Computed values

Compound; System; Theory; Remark; Mean energy of the second-lowest Ti d level in the conduction band (above the valence band edge) [eV]; Bottom of the second-lowest Ti d level in the conduction band (above the valence band edge) [eV]; Top of the second-lowest Ti d level in the conduction band (above the valence band edge) [eV]; Filling of the second-lowest Ti d level in the conduction band [%]; Share on Ti of the second-lowest Ti d level in the conduction band [%]
bulk Ge (Fd-3m) containing Ti_Ge defects at a site fraction of 1.56% (6.8×10²⁰ cm⁻³); periodic neutral impurities, r2SCAN lattice of the undoped host, spin-orbit coupling neglected, conduction band minimum taken at the L point; HSE06 on r2SCAN geometries; not checked against measurements; 1.74; 1.62; 1.87; 0.0; 35